Computed values

An O vacancy with added N (charge 0; spin moment 1 μB; 1.4 Å into the amorphous Al2O3 from the interface; nearest its centre are N at 0.0 Å, Al at 1.8 Å and Al at 1.9 Å) in a stack of amorphous Al2O3 on amorphous InGaZnO4 was studied in PBEsol on HSE06 geometries (remark: atoms' shifts narrowly missed their lab check; one small model of the interface), where its defect-induced O 1s core-level binding energy shift (initial-state approximation, mean of 2 atoms at 2.9 Å from the defect centre, higher-valued of 2 groups there) equals 0.03 eV, its defect-induced O 1s BE shift without final-state effects (one atom 3.0 Å from the defect center, lower signed value of the 2 site types there) equals -0.08 eV, its change in O 1s binding energy on introducing the defect (initial-state model, single atom, higher in value of 2 kinds of site 3.0 Å from the defect centre) equals 0.00 eV, its defect-induced initial-state Al 2p core-level shift for one atom 3.2 Å from the defect center equals -0.04 eV, its defect-induced initial-state O 1s core-level shift for one atom 3.3 Å from the defect center equals 0.13 eV and its defect-induced initial-state O 1s core-level shift for one atom 3.5 Å from the defect center equals 0.01 eV.